Calculated properties

Sc5Se4S (I4/m), neutral S-on-Se antisite, 30-atom cell by r²SCAN (remark: doubtful: the average over energy may be far from the value at the Fermi level itself, and can even change the other way) => density of states within about 0.4 eV of the Fermi level 0.496 states/eV per atom